Calculated properties

[r2SCAN+rVV10] CoGa₂ in #70, Ni_Co, 1 out of 12: N(E) within ~0.4 eV of EF = 0.538 states/eV per atom
[optB86b-vdW] rhombohedral lanthanum aluminate, W_La, 1 out of 8 (remark: doubtful: it includes the strain energy of another functional's geometry): substitutional energy = 9.6 eV
[SevenNet-l3i5 (machine-learned potential)] Mg₅Zr₄ in #139: c44 = 41.52 GPa, Voigt-Reuss-Hill Poisson ratio ν_VRH = 0.310, longitudinal sound velocity vl (polycrystalline) = 4.786 km s⁻¹, polycrystalline shear wave velocity = 2.512 km s⁻¹, ΘD (elastic) = 293.9 K
[HISS] Fe₄Ni₅(100) slab in #139, t_film = 7.5 Å: E_vac − EF = 4.0 eV
[HSE12s] Zr₃AlC₂ MAX phase, P_C, 1 out of 12: N(E) within ~0.4 eV of EF = 0.231 states/eV per atom
[r2SCAN] C54 titanium disilicide, Cd_Si, dopant: Cd, 6.25%: N(E) within ~0.4 eV of EF = 0.420 states/eV per atom
[r2SCAN+rVV10] Ba₂Pt₃CuGe₄ in #21, Al_Pt (4-fold site), 1 out of 9: N(E) within ~0.4 eV of EF = 0.451 states/eV per atom
[r2SCAN] TaSi₂C₃ in #119, Hᵢ⁰, pure-element reservoirs, 30-atom supercell: E_form = 0.4 eV
[PBEsol] Sr₅Zn₆ in #12, Li_Zn (site 3 of 3), 1 out of 18: N(E) within ~0.4 eV of EF = 0.843 states/eV per atom
[vdW-DF-cx] Ti2CoNi2Si10 in R-3m, neutral Si vacancy (next to 1 Co, 3 Ni and 6 Si), 45-atom cell, from the pure elements (remark: doubtful: it includes the strain energy of another functional's geometry): E_form = 1.7 eV
[BLYP] Zn₂ZrSn₃O₁₀ in #8 (remark: doubtful): hole eff. mass (directional harmonic avg.) = 1.661 m₀
[r2SCAN] AgIn2Sn2 in I4mm, neutral In vacancy (next to 4 Ag, 4 In and 4 Sn), 25-atom cell: N(E) within ~0.4 eV of EF = 0.411 states/eV per atom
[HSE06] In₅AlP₄As₂ in #6: calculated largest energy gap near the Fermi level = 1.315 eV, calculated occupied-unoccupied gap = 1.315 eV
[MS-B86bl] Sr₆Pt₂Pd, thin film exposing the (101̄0) face, thickness ≈ 13 Å, indices referred to the ordered cell, Au substituted for the outermost Pt: E_vac − EF = 2.6 eV
[revTPSS] Ca₂Rh₃As in #166, Hᵢ⁰, 24 atoms per supercell: N(E) within ~0.4 eV of EF = 0.520 states/eV per atom
[MS-PBEl] Pd4SiP in I41/amd, (110) surface, 8.0 Å film (remark: doubtful): N(E) within ~0.2 eV of EF = 0.397 states/eV per atom
[r2SCAN] Cd3O2S in Cc, As substituting for S, 1 in 6: calculated occupied-unoccupied gap = 0.143 eV
[PET-OMat-S (machine-learned potential)] TiTa₆W in #200, Zr_W, 1 out of 4: substitutional energy = 0.8 eV
[PET-MAD-S 1.6 (machine-learned potential)] Fr9BiSb2 in Immm: average volume per atom = 57 Å³ per atom
[r2SCAN] MgZn₃S₂Te₂ in #8: calculated band gap = 0.9 eV
[PBEsol] alpha′-aluminum hydride, V_Al⁰ (site 1 of 2), 72-atom cell, Al-rich growth conditions: E_form = 3.6 eV
[rMS-RPBEl] CsNaPtAs₂ in #63 (remark: doubtful): CBM effective mass = 0.29 m₀
[PET-OMAD-S (machine-learned potential)] Nb4SiC2P in P-6m2, As substituting for Si, 1 in 4: substitutional energy = -0.3 eV
[r2SCAN] Au₉In₃BiSb₂ in #146: heat of formation = -0.1 eV atom⁻¹
[r2SCAN] Rb₂KTlI₄ in #10: unit-cell edge length a = 8.862 angstrom, b lattice parameter = 5.114 angstrom, c lattice constant = 8.869 angstrom
[r2SCAN+D3(BJ)] Bi₂In₂Te₅S in #6 (remark: doubtful): CBM effective mass = 0.28 m₀
[HSE06] KRhTe2 in P-3m1, (10-10) surface, 14.1 Å film: calculated smallest valence-to-conduction band gap at the same k-point = 1.123 eV
[HISS] BeZn₄S₅(112̄0) slab in #160, t_film = 3.7 Å: ionization potential (IP) = 7.4 eV
[PBEsol] Co₃Pt₃Ni₂(010) slab in #71, t_film = 9.3 Å: N(E) within ~0.2 eV of EF = 1.362 states/eV per atom, spin polarization near EF = -62.97 %, maximum site-projected spin moment = 2.043 μB
[r2SCAN] BaHSeBr in #36: unit-cell edge length a = 5.435 angstrom, b lattice parameter = 9.407 angstrom, c lattice constant = 9.627 angstrom, density = 4.011 g/cm^3, nearest-neighbor distance averaged over all atoms = 2.367 angstrom, mean interatomic distance between bromine and its 13 nearest neighbouring atoms = 3.637 angstrom
[HSE06] Hf₂TiN₃ in #11: N(E) within ~0.4 eV of EF = 0.287 states/eV per atom
[mBEEF] AgGaSTe in #24, Se_Te, 1 out of 8 (remark: doubtful: it includes the strain energy of another functional's geometry): substitutional energy = -0.3 eV